Simulation summary

HSE06 run on Ba3Er2O6 (Cmcm) (remark: 4f levels left out) finished: calculated E_g = 4.0 eV
r²SCAN+rVV10 run on Ni2HfS4 (No. 12) finished: formation enthalpy = -1.0 eV atom⁻¹
r²SCAN run on β-ZrSi (No. 63) finished: mass density = 5.62 g cm⁻³, E_compound − E_competing phases = -103 meV/atom, cohesive energy = 6.16 eV atom⁻¹, total DOS at the Fermi energy = 0.24 per eV per atom; vs experiment: ZrSi (phase not stated): density = 5.56 g/cm³ (X-ray)
DD-r²SCANH with spin-orbit coupling run on Ca4Se3Cl2 (No. 12) finished: minimum direct energy gap less the fundamental gap with the dielectric-dependent hybrid DD-r²SCANH = 0.39 eV
r²SCAN run on ScCu4Be (No. 187) finished: formation enthalpy = -0.1 eV atom⁻¹
r²SCAN run on Sr3Lu2O6 (R-3c) finished: formation enthalpy = -3.3 eV atom⁻¹
PBE run on Y2Hf5O13 (No. 2) finished: mass density = 8.69 g cm⁻³, cohesive energy = 7.51 eV atom⁻¹
r²SCAN run on TiMnCu (P4/nmm) finished: cell volume per atom = 14 Å³/atom
PBE run on PdTiF6 (No. 148) finished: maximum local moment m_max = 1.37 μ_B, magnetic polarization J = 0.00 T, energetic preference for ferromagnetism over the lowest-lying alternative ordering = -22 meV per magnetic atom
r²SCAN+U run on LiVO2F2 (No. 4) finished: cell volume per atom = 11 Å³/atom
r²SCAN run on Na3Li6Ba2Mg2 (P6/mmm) finished: calculated E_g = 0.0 eV
r²SCAN run on LuCmO3 (No. 8) finished: maximum local moment m_max = 6.32 μ_B, energetic preference for ferromagnetism over the lowest-lying alternative ordering = -19 meV per magnetic atom
r²SCAN run on VW4C4N (No. 156) finished: magnetic moment = 0.0 μB/atom
r²SCAN run on LiMnF3 (R3) finished: mass density = 3.57 g cm⁻³, E_compound − E_competing phases = 45 meV/atom, cohesive energy = 4.45 eV atom⁻¹
r²SCANh run on BaZn(SeO3)2 (No. 19) finished: cell volume per atom = 16 Å³/atom
HSEsol run on KBi2Br7 (No. 2) finished: calculated minimum direct energy gap = 3.73 eV, calculated electronic band gap E_g with SOC included = 2.87 eV, mass density = 4.39 g cm⁻³, E_compound − E_competing phases = 11 meV/atom